Task: estimate the DFT-r2SCAN result for Ti on Hf's site next to interstitial H in monoclinic HfO2 (P21/c) (charge +1, C1 symmetry, local vibrational mode: the 2nd highest of 2, a bend or wag of H across its bond to O).
Answer: share of the mode's kinetic energy (on the defect's H) 0.94